DFT results

## glassy InGaZnO₄, Zn atom (with a share of the trapped electrons; neighbours O at 2.03, 2.04, 2.09 and 2.26 Å; nearest metal In at 2.64 Å; 1.91 Å from the defect) at an O vacancy (charge 0; the missing O was bonded to 1 In, 1 Ga and 2 Zn; nearest metals In at 1.7 Å, Zn at 1.9 Å, Zn at 2.1 Å, Ga at 2.6 Å and In at 3.3 Å)
r²SCAN ΔSCF results
remark: not checked against measurements; a learned potential made the glass
core-level Zn 2p binding-energy shift (relative to its element's mean in the defect-free film): -0.19 eV